Simulation summary

[HISS] monoclinic HfO2, Sn–Ta complex (Sn_Hf–Ta_Hf), total magnetic moment 0 μB for q = +1 and 1 μB for q = 0, metastable configuration at q = 0 (remark: one charge is never the lowest (negative U); this method missed its lab check): (+/0) donor level above the valence band = 5.15 eV, (+/0) donor level below the conduction band = 1.43 eV
[G₀W₀@r2SCAN + r2SCAN relaxation energies] ZrHfO4 [P2_1, no. 4], Se at the O position (Se_O), ordered alloy, 2a site coordinated by 2 Zr, 1 Hf and 1 O at an average distance of 2.21 Å (remark: an unsure finite-size correction; the host's gap may be too narrow; not converged with the cell's size; not checked against measurements): (4+/2+) transition level above the valence band = 1.22 eV